{"compound": "sodium lead iodide Na2PbI4", "space_group": "#65", "method": "r2SCAN+rVV10", "hole mass (along b) [m_e]": 1.2, "hole mass (along a) [m_e]": 1.3, "hole mass (along c) [m_e]": 1.4}
{"compound": "Ca2Mn2Zn15 intermetallic", "space_group": "#166", "method": "r²SCAN", "largest spin moment within a sphere [μB]": 3.81}
{"compound": "CdAl2Se4", "space_group": "Fd-3m", "method": "r2SCAN+SOC", "valence spin splitting [meV]": 0.00, "valence spin splitting coefficient α [eV Å]": 0.00, "conduction spin splitting [meV]": 0.00, "conduction spin splitting coefficient α [eV Å]": 0.00}
{"compound": "lanthanum zinc nitride LaZn3N3", "space_group": "#194", "method": "r²SCAN", "bulk modulus [GPa]": 138}
{"compound": "cesium rubidium vanadium chloride CsRb2VCl6", "space_group": "#11", "method": "r2SCAN+U+rVV10", "mean spins with what they induce (V) [μB]": 2}
{"compound": "potassium lead rhodium oxide K2PbRh2O6", "space_group": "#12", "method": "r²SCAN", "nearest neighbours (Rh–O) [Å]": 2.06, "nearest neighbours (Pb–O) [Å]": 2.23, "nearest neighbours (K–O) [Å]": 2.62}
{"compound": "yttrium scandium antimonide Y2ScSb3", "space_group": "#12", "method": "HSE06", "theoretical band gap [eV]": 0.00}
{"compound": "TaNi14Cu intermetallic", "space_group": "#123", "method": "r²SCAN", "mean Bader charge (Ta) [e]": 1.29, "mean Bader charge (Ni) [e]": -0.10, "mean Bader charge (Cu) [e]": 0.10}